Calculated properties

ωB97M-V//ωB97X-D3(BJ) gives an intermediate complex in the gas-phase oxidative addition reaction of Ni(CO)₃ with HI yielding NiHI(CO)₃ (spin singlet, original and newly formed bonds coexisting) (remark: not checked against measurements) an enthalpy at 298 K with respect to the infinitely separated reactants of -20.8 kJ mol⁻¹.
r²SCAN-D4//ωB97X-D3(BJ) gives the reactant complex of the gas-phase reaction Ru(chd)(CO)2 + C6H5OH → RuH(OC6H5)(chd)(CO)2 (singlet; second reactant: a molecular model of a phenolic hydroxyl; surface modeled: an oxidised carbon mask, or a resist; chd: 1,3-cyclohexadiene) (remark: not checked against measurements) an enthalpy at 298 K with respect to the infinitely separated reactants of -72.8 kJ mol⁻¹.
r²SCAN-D4//ωB97X-D3(BJ) predicts that the pre-reactive complex for the protonolysis reaction TiBr₄ + HCOOH → Ti(HCOO)Br₃ + HBr in the gas phase (singlet state) (remark: not checked against measurements) has an enthalpy at 298 K with respect to the infinitely separated reactants of -35.0 kJ mol⁻¹.
r²SCAN-D4//ωB97X-D3(BJ) predicts that an intermediate in the gas-phase ligand-exchange reaction RuCl₄ + BH₃ → RuHCl₃ + BH₂Cl (spin singlet, original and newly formed bonds coexisting) (remark: not checked against measurements; a ground state's spin is unsure) has an enthalpy at 298 K with respect to the infinitely separated reactants of -106.1 kJ mol⁻¹.
r²SCAN-D4//ωB97X-D3(BJ) predicts that an intermediate in the insertion reaction TiBr₄ + SiH₂ → Ti(SiH₂Br)Br₃ in the gas phase (singlet, not on the pathway, new bonds present alongside those to be cleaved) (remark: not checked against measurements) has an enthalpy at 298 K with respect to the infinitely separated reactants of -125.8 kJ mol⁻¹.
ωB97M-V//ωB97X-D3(BJ) gives the ReF₆···SiH₃ pre-reaction complex for gas-phase abstraction leading to ReF₅ + SiH₃F (2S+1 = 3) (remark: not checked against measurements; strong spin-orbit coupling is left out) an enthalpy at 298 K with respect to the infinitely separated reactants of 0.6 kJ mol⁻¹.
PW6B95-D3(BJ)//ωB97X-D3(BJ) gives the product complex of the gas-phase protolysis Ir(acac)(CO)2 + H2O2 → Ir(OOH)(CO)2 + Hacac (singlet; Hacac: acetylacetone (enol), acac: acetylacetonate) (remark: not checked against measurements) an enthalpy at 298 K with respect to the infinitely separated reactants of 34.5 kJ mol⁻¹.
r²SCAN-D4//ωB97X-D3(BJ) gives the reactant complex (RC) for the insertion reaction ScCl₃ + SiF₂ → Sc(SiClF₂)Cl₂ in the gas phase (singlet state) (remark: not checked against measurements) an enthalpy at 298 K with respect to the infinitely separated reactants of -114.2 kJ mol⁻¹.
ωB97M-V//ωB97X-D3(BJ) predicts that the product complex of the gas-phase protolysis Pt(MeCp)(CH3)3 + CH3OH → Pt(CH3O)(CH3)3 + MeCpH (singlet; MeCpH: 1-methylcyclopentadiene) (remark: not checked against measurements) has an enthalpy at 298 K with respect to the infinitely separated reactants of 69.4 kJ mol⁻¹.
ωB97M-V//ωB97X-D3(BJ) predicts that the product complex of the gas-phase ligand exchange ScCl3 + Al(N(CH3)2)3 → Sc(N(CH3)2)Cl2 + Al(N(CH3)2)2Cl (singlet) (remark: not checked against measurements) has an enthalpy at 298 K with respect to the infinitely separated reactants of -255.1 kJ mol⁻¹.
PBE0-D3(BJ)//ωB97X-D3(BJ) predicts that the entrance-channel complex of the gas-phase MoO₂Cl₂ + Al(CH₃)₃ → MoO₂(CH₃)Cl + Al(CH₃)₂Cl exchange reaction (singlet state) (remark: not checked against measurements) has an enthalpy at 298 K with respect to the infinitely separated reactants of -41.9 kJ mol⁻¹.
ωB97M-V//ωB97X-D3(BJ) gives the HfI₄···SiH₃ pre-reaction complex for gas-phase abstraction leading to HfI₃ + SiH₃I (spin multiplicity 2) (remark: not checked against measurements; strong spin-orbit coupling is left out) an enthalpy at 298 K with respect to the infinitely separated reactants of -34.2 kJ mol⁻¹.